Simulation summary

VGeO4 (space group I-4, No. 82) was studied in PBEsol, where its N(E) within ~0.4 eV of E_F equals 0.368 states/eV per atom, its spin polarization near the Fermi level equals 90.14 % and its highest spin moment of any atom equals 0.738 μ_B.
Ba2Sr2Zn (space group I4/mmm, No. 139) was studied in MS-B86bl, where its N(E) within ~0.4 eV of E_F equals 1.109 states/eV per atom.
A Zr_Hf center (site 2 of 2) in Hf3TiN4 (space group Cmmm, No. 65) (16.7% Zr doping) was studied in r2SCAN, where its N(E) within ~0.4 eV of E_F equals 0.344 states/eV per atom.
Within PBEsol, a Pt_Ni center in ZrFeNi4 (space group F-43m, No. 216) (1 out of 16) is found to have a N(E) within ~0.4 eV of E_F of 1.104 states/eV per atom, a spin polarization near the Fermi level of -56.64 %, a net spin magnetisation per cell of 14.9 μ_B and a highest spin moment of any atom of 2.858 μ_B.
Within v2-sregTM, a neutral Hf vacancy (site 3 of 4) in Hf4Zr2C3N3 (space group Pmm2) (24-atom cell) is found to have a N(E) within ~0.4 eV of E_F of 0.181 states/eV per atom.
Sr2Ni2SnSi3 (space group Cm, No. 8) was studied in AM05, where its N(E) within ~0.4 eV of E_F equals 0.445 states/eV per atom.
Within SCAN+rVV10, a Cd_Ag center in Au3AgSn3 (space group R-3, No. 148) (1 out of 4) is found to have a N(E) within ~0.4 eV of E_F of 0.344 states/eV per atom.
Within PBEsol, a neutral Sc vacancy in Sc2ZrO (space group Cmmm) (36-atom cell) is found to have a N(E) within ~0.4 eV of E_F of 0.929 states/eV per atom.
Within HSEsol, Hf substituting for Ti (site 2 of 3) in Ti3TaAl2C2 (space group P3m1) (1 in 12) is found to have a N(E) within ~0.4 eV of E_F of 0.262 states/eV per atom.
Zr6MnInBi (space group P-6, No. 174) was studied in PBEsol, where its N(E) within ~0.4 eV of E_F equals 1.052 states/eV per atom and its energy relative to the composition-weighted average of Zr6MnIn2 and Zr6MnBi2 in their P-62m forms equals 3.239 meV/atom.
A neutral H interstitial in NbW6Mo5 (space group Immm) (24-atom cell) was studied in PBEsol, where its N(E) within ~0.4 eV of E_F equals 0.498 states/eV per atom.
A Hf_Se^0 center (site 3 of 5) in Hf4TaSe10 (space group P-3m1, No. 164) (45-atom simulation cell) was studied in rVV10, where its N(E) within ~0.4 eV of E_F equals 0.410 states/eV per atom.